{"compound": "InGa6As7", "space_group": "Imm2, orthorhombic", "system": "Be_Ga (site 2 of 3), 1 of 12 replaced", "method": "HSE06 hybrid DFT", "remark": "doubtful: it includes the strain energy of another functional's geometry", "ΔE_sub [eV]": 1.09}
{"compound": "TaPt2SSe5", "space_group": "Cm, monoclinic", "system": "2D slab, thickness 1 layer", "method": "rVV10", "average DOS within approximately ±0.2 eV of the Fermi level [states/eV per atom]": 0.565}